Calculated properties

rhombohedral Ag1 Cu2 Mn1 [R-3m] by r²SCAN => density of states within about 0.4 eV of the Fermi energy 0.327 states/eV per atom, maximum spin magnetic moment on a single atom 4.094 μ_B